First-principles data

* CrZn8 (space group I4/mmm): r2SCAN partial DOS of Cr 3d states at EF per eV and Cr atom 0.43, partial DOS of Zn 3d states at EF per eV and Zn atom 0.006
* Rb2RhF6 (space group P-3m1): r2SCAN total magnetic moment per atom 0.00 μ_B/atom
* Y3AsO6 (space group Cmc21): r2SCAN shifted to the HSE06 gap energy at which direct absorption first reaches 1 per micrometre 4.31 eV, calculated absorption edge offset above Eg 0.20 eV, energy at which direct absorption first reaches 10 per micrometre 4.33 eV, direct-transition absorption coefficient α(589 nm) 0.00 per μm, η_max of an ideal 0.5 μm thick solar cell (direct transitions only) 0.0 %
* K5Ti2F12 (space group P1): HSE06 largest unsigned sphere-projected magnetic moment among titanium sites 0.71 μB
* MgVRhIr (space group F-43m): r2SCAN lightness (L*) 79, a* (CIELAB colour) 0.00, color parameter b* -2, C* (CIELAB color) 2
* MgS2O6F2 (space group P-3): r2SCAN+rVV10 Vzz at the Mg nucleus 0.051 ×10²¹ V/m², electric field gradient asymmetry η at the magnesium nucleus 0.00, magnitude of e²qQ/h at the Mg site 0.248 MHz, Mg NQR frequency ν_NQR (highest line) 0.074 MHz, Vzz at the S nucleus 8.02 ×10²¹ V/m², electric field gradient asymmetry η at the sulfur nucleus 0.00
* MnGe2O6 (space group P42/mnm): r2SCAN+U total magnetic moment per atom 0.33 μ_B/atom
* Na2CrF8 (space group C2/m): HSE06 largest unsigned sphere-projected magnetic moment among chromium sites 0.85 μB, largest unsigned sphere-projected magnetic moment among fluorine sites 0.48 μB